Calculated properties

* TaMo3S5Te3 (Pm), -3.6% biaxial strain in the (001) plane: optB88-vdW DOS within ~0.4 eV of EF 0.282 states/eV per atom
* AuInI4 (R-3m): PBE+D3(BJ) DOS within ~0.4 eV of EF 0.802 states/eV per atom
* IrNa2O3 (C2/m, monoclinic), [100] axis strained uniaxially by +2.25%: DFT-PBE DOS within ~0.4 eV of EF 0.467 states/eV per atom, spin polarisation near the Fermi level -41.31 %, largest on-site spin moment 0.606 μ_B, ΔE vs. the undeformed cell 2.437 meV atom⁻¹, uniaxial stress (tension positive) 3.323 GPa [experimental value: unstrained IrNa2O3 (C2/m): ordered moment = 0.22 μB (for Ir, zigzag order, neutron diffraction)]
* Ta2ZrC3 (P21/m, monoclinic): DFT-PBEsol DOS within ~0.4 eV of EF 0.285 states/eV per atom
* Cr5Te8 (P-3m1, trigonal), +1% biaxial strain parallel to (0001): DFT-PBE DOS within ~0.4 eV of EF 0.448 states/eV per atom, spin polarisation near the Fermi level 66.76 %, largest on-site spin moment 3.061 μ_B, ΔE vs. the undeformed cell 1.276 meV atom⁻¹, avg. in-plane stress (+ = tension) 0.743 GPa
* Cu7Ag2NiPd2 (Pmm2, orthorhombic): r2SCAN+rVV10 DOS within ~0.4 eV of EF 0.416 states/eV per atom
* MoTi3N2 (C2, monoclinic): DFT-PBEsol DOS within ~0.4 eV of EF 0.658 states/eV per atom
* Ru3TaTi2 (Cmmm, orthorhombic), shear strain of +1.5% between the [001] and [100] directions: optB88-vdW (remark: doubtful) DOS within ~0.4 eV of EF 0.598 states/eV per atom
* Sn2S2SeTe (P3m1, trigonal), P3m1 atomic arrangement with 10% mixed pairs: PBEsol+D3 DOS within ~0.4 eV of EF 0.254 states/eV per atom
* Ti3Ta2NbC6 (P3m1), +2.4% biaxial strain in the (0001) plane, other dimensions held: DFT-PBE DOS within ~0.4 eV of EF 0.301 states/eV per atom
* VMoW2S8 (Pmm2, orthorhombic), -3% biaxial strain parallel to (010): optB88-vdW DOS within ~0.4 eV of EF 0.248 states/eV per atom
* Ga4B2N3Sb3 (Cm, monoclinic): MS2 DOS within ~0.4 eV of EF 0.259 states/eV per atom